Simulation summary

Co2Cu2Al [#139]
functional: SevenNet-l3i5 (machine-learned potential)
remark: doubtful: it relaxed to a cell whose proportions differ from the given one's by over 8%
elastic constant C44: 116.7 GPa
VRH Poisson's ratio: 0.325
longitudinal sound velocity v_l (polycrystalline): 5.724 km/s
shear sound speed (polycrystalline): 2.918 km/s
Θ_D (elastic): 429.4 K

Ta2Pd3 [I4/mmm]
functional: SevenNet-l3i5 (machine-learned potential)
elastic constant C44: 51.72 GPa
VRH Poisson's ratio: 0.401
longitudinal sound velocity v_l (polycrystalline): 4.076 km/s
shear sound speed (polycrystalline): 1.655 km/s
Θ_D (elastic): 220.2 K

Cr2GaC [R-3m]
functional: SevenNet-0 (machine-learned potential)
elastic constant C44: 40.01 GPa
VRH Poisson's ratio: 0.374
longitudinal sound velocity v_l (polycrystalline): 5.408 km/s
shear sound speed (polycrystalline): 2.428 km/s
Θ_D (elastic): 364.4 K

Fe5Ga2Si [#139]
functional: SevenNet-0 (machine-learned potential)
elastic constant C44: 94.15 GPa
VRH Poisson's ratio: 0.358

BaZnGa [#194]
functional: PET-OMat-S (machine-learned potential)
elastic constant C44: 13.38 GPa
VRH Poisson's ratio: 0.332
longitudinal sound velocity v_l (polycrystalline): 3.066 km/s
shear sound speed (polycrystalline): 1.540 km/s
Θ_D (elastic): 166.1 K

NaLiO2 [P63/mmc]
functional: SevenNet-0 (machine-learned potential)
elastic constant C44: 19.65 GPa
VRH Poisson's ratio: 0.276
longitudinal sound velocity v_l (polycrystalline): 5.696 km/s
shear sound speed (polycrystalline): 3.168 km/s
Θ_D (elastic): 476.1 K

Pt4PdCu4 [#139]
functional: EAM (force field)
elastic constant C44: 82.86 GPa
VRH Poisson's ratio: 0.371
longitudinal sound velocity v_l (polycrystalline): 4.142 km/s
shear sound speed (polycrystalline): 1.877 km/s
Θ_D (elastic): 267.2 K

Li2TlI3 [#115]
functional: WC
elastic constant C44: 3.93 GPa
VRH Poisson's ratio: 0.363
longitudinal sound velocity v_l (polycrystalline): 2.229 km/s
shear sound speed (polycrystalline): 1.034 km/s
Θ_D (elastic): 107.2 K

CuAlTe2 [I-42d]
functional: BEEF-vdW
elastic constant C44: 31.23 GPa
VRH Poisson's ratio: 0.289
longitudinal sound velocity v_l (polycrystalline): 3.938 km/s
shear sound speed (polycrystalline): 2.146 km/s
Θ_D (elastic): 232.8 K
observed: Debye temperature = 303 K (chalcopyrite)

WMo2AlN4 [#156]
functional: MACE-MPA-0 (machine-learned potential)
elastic constant C44: 34.94 GPa
VRH Poisson's ratio: 0.386
longitudinal sound velocity v_l (polycrystalline): 5.895 km/s
shear sound speed (polycrystalline): 2.542 km/s
Θ_D (elastic): 378.7 K

NiNbP2 [P63/mmc]
functional: PET-OMat-S (machine-learned potential)
elastic constant C44: 122.3 GPa
VRH Poisson's ratio: 0.249
longitudinal sound velocity v_l (polycrystalline): 6.961 km/s
shear sound speed (polycrystalline): 4.023 km/s
Θ_D (elastic): 548.7 K

LaRh2P2 [#139]
functional: PET-OMAD-S (machine-learned potential)
elastic constant C44: 63.36 GPa
VRH Poisson's ratio: 0.336
longitudinal sound velocity v_l (polycrystalline): 5.278 km/s
shear sound speed (polycrystalline): 2.623 km/s
Θ_D (elastic): 343.5 K

SbH4Br [#129]
functional: r2SCAN+D3(BJ)
elastic constant C44: 12.22 GPa
VRH Poisson's ratio: 0.284

Ta3V8Au [#156]
functional: SevenNet-0 (machine-learned potential)
elastic constant C44: 40.11 GPa
VRH Poisson's ratio: 0.397

Y2RuFe3 [#194]
functional: r²SCAN
remark: doubtful
elastic constant C44: 36.08 GPa
VRH Poisson's ratio: 0.332
longitudinal sound velocity v_l (polycrystalline): 4.790 km/s
shear sound speed (polycrystalline): 2.401 km/s
Θ_D (elastic): 311.1 K

HfMoCN [#157]
functional: MACE-MPA-0 (machine-learned potential)
elastic constant C44: 44.94 GPa
VRH Poisson's ratio: 0.369

CsCrSe2 [#160]
functional: GGA-PBEsol
elastic constant C44: 26.44 GPa
maximum local spin moment: 2.997 μ_B
VRH Poisson's ratio: 0.259
longitudinal sound velocity v_l (polycrystalline): 3.881 km/s
shear sound speed (polycrystalline): 2.212 km/s
Θ_D (elastic): 249.8 K

La4Sn2O [#139]
functional: MACE-MPA-0 (machine-learned potential)
elastic constant C44: 20.24 GPa
VRH Poisson's ratio: 0.283
longitudinal sound velocity v_l (polycrystalline): 3.671 km/s
shear sound speed (polycrystalline): 2.019 km/s
Θ_D (elastic): 216.3 K

La2Pt2In [P4/mbm]
functional: PET-MAD-S 1.6 (machine-learned potential)
elastic constant C44: 33.63 GPa
VRH Poisson's ratio: 0.347
longitudinal sound velocity v_l (polycrystalline): 3.385 km/s
shear sound speed (polycrystalline): 1.636 km/s
Θ_D (elastic): 187.7 K

WRu3CoSi5 [#99]
functional: PET-OMat-S (machine-learned potential)
elastic constant C44: 83.25 GPa
VRH Poisson's ratio: 0.333
longitudinal sound velocity v_l (polycrystalline): 6.172 km/s
shear sound speed (polycrystalline): 3.092 km/s
Θ_D (elastic): 443.4 K

Ga2GeTe [#122]
functional: GGA-PBEsol
elastic constant C44: 37.41 GPa
VRH Poisson's ratio: 0.262
longitudinal sound velocity v_l (polycrystalline): 4.157 km/s
shear sound speed (polycrystalline): 2.360 km/s
Θ_D (elastic): 262.1 K

Hf2NiCu3Al2 [#156]
functional: MACE-MPA-0 (machine-learned potential)
elastic constant C44: 65.99 GPa
VRH Poisson's ratio: 0.291
longitudinal sound velocity v_l (polycrystalline): 5.092 km/s
shear sound speed (polycrystalline): 2.766 km/s
Θ_D (elastic): 371.7 K

MnRhCoGe [#216]
functional: HSE
elastic constant C44: 100.1 GPa
maximum local spin moment: 3.961 μ_B
VRH Poisson's ratio: 0.294

AcCuTeO6 [#149]
functional: MACE-MPA-0 (machine-learned potential)
elastic constant C44: 46.09 GPa
VRH Poisson's ratio: 0.340
longitudinal sound velocity v_l (polycrystalline): 4.979 km/s
shear sound speed (polycrystalline): 2.451 km/s
Θ_D (elastic): 337.8 K